DFT results

1. (111) face of bare rhodium, ordered monolayer of the sulfonic acid C6H6O3S (R-SO3H → RSO3* + ½ H2, R = phenyl), molecules packed at 3.22 per nm², 1 to a cell: rev-vdW-DF2 (remark: this kind of calculation missed its lab check) d_SAM (top uncoated-surface atom to top adsorbate atom, excl. H) 7.2 Å
2. bare NiAl(110), ordered monolayer of the amine C4H11N (R-NH2 → RNH2*, R = butyl), 4.33 molecules per nm², 1 per cell: rev-vdW-DF2 (remark: this kind of calculation missed its lab check) d_SAM (top uncoated-surface atom to top adsorbate atom, excl. H) 5.9 Å
3. bare tetragonal SrTiO3(001), SrO-ended, ordered monolayer of the thiol C6H6S (R-SH → RS* + H*, R = phenyl, H* on a surface anion), molecules packed at 2.2 per nm², 2 to a cell: rev-vdW-DF2 (remark: this kind of calculation missed its lab check) d_SAM (top uncoated-surface atom to top adsorbate atom, excl. H) 3.3 Å
4. (111) face of bare platinum, ordered monolayer of the carboxylic acid C5H10O2 (R-COOH → RCOO* + ½ H2, R = butyl), molecules packed at 3.75 per nm², 1 to a cell: rev-vdW-DF2 (remark: this kind of calculation missed its lab check) d_SAM (top uncoated-surface atom to top adsorbate atom, excl. H) 5.2 Å
5. bare Al(111), ordered monolayer of the alkyne C14H26 (R-C≡CH → RCC* + ½ H2, R = dodecyl), 4.15 molecules per nm², 2 per cell: rev-vdW-DF2 (remark: this kind of calculation missed its lab check) d_SAM (top uncoated-surface atom to top adsorbate atom, excl. H) 13.8 Å
6. pristine (100) face of TiN, ordered monolayer of the amine C4H11N (R-NH2 → RNH2*, R = butyl), molecules packed at 4.48 per nm², 2 to a cell: rev-vdW-DF2 (remark: this kind of calculation missed its lab check) d_SAM (top uncoated-surface atom to top adsorbate atom, excl. H) 5.8 Å
7. unmodified ZrO2(001) in the monoclinic phase, ordered monolayer of the alcohol C4H10O (R-OH → RO* + H*, R = butyl, H* on a surface anion), molecules packed at 3.73 per nm², 1 to a cell: rev-vdW-DF2 (remark: this kind of calculation missed its lab check) d_SAM (top uncoated-surface atom to top adsorbate atom, excl. H) 3.6 Å
8. (110) face of bare niobium, ordered monolayer of the phosphonic acid C6H7O3P (R-PO(OH)2 → RPO3H* + ½ H2, R = phenyl), molecules packed at 3.72 per nm², 2 to a cell: rev-vdW-DF2 (remark: this kind of calculation missed its lab check; a ring has leant over, and binds through its carbons; a proton has passed between the heads, so the equation gives their average form) d_SAM (top uncoated-surface atom to top adsorbate atom, excl. H) 5.3 Å
9. bare CoSi2(111), ending in a Si-Co-Si trilayer, ordered monolayer of the carboxylic acid C11H5F17O2 (R-COOH → RCOO* + ½ H2, R = 1H,1H,2H,2H-perfluorodecyl), molecules packed at 2.73 per nm², 1 to a cell: rev-vdW-DF2 (remark: this kind of calculation missed its lab check) d_SAM (top uncoated-surface atom to top adsorbate atom, excl. H) 13.1 Å
10. clean rutile GeO2(110) slab, ordered monolayer of the carboxylic acid C9H18O2 (R-COOH → RCOO* + H*, R = octyl, H* on a surface anion), molecules packed at 4.2 per nm², 3 to a cell: rev-vdW-DF2 (remark: this kind of calculation missed its lab check; sensitive to the slab's thickness; protons moved, so the layer isn't quite the equation's product) d_SAM (top uncoated-surface atom to top adsorbate atom, excl. H) 8.5 Å
11. (111) face of bare iridium, ordered monolayer of the phosphonic acid C8H19O3P (R-PO(OH)2 → RPO3* + H2, R = octyl), molecules packed at 4.49 per nm², 2 to a cell: rev-vdW-DF2 (remark: this kind of calculation missed its lab check) d_SAM (top uncoated-surface atom to top adsorbate atom, excl. H) 11.0 Å